formula; case; theory; remark; core-level Zr 3d5/2 binding-energy shift (relative to Zr bonded to 4 N in gaseous Zr(NEtMe)4) [eV]
OH-terminated m-ZrO₂(-111) (4.5 bridging OH nm⁻²); "Zr atom (in C9H24N3Zr; bonded to 3 N, and to 2 O of the surface) of the adsorbed product of the step O-H* + Zr(NEtMe)4 → O-Zr(NEtMe)3* + HNEtMe, coverage 0.75 per nm²"; PBEsol ΔSCF on r2SCAN+rVV10 geometries; "not checked against measurements; the product may have lower forms; less sure for a transition metal in a compound"; 0.13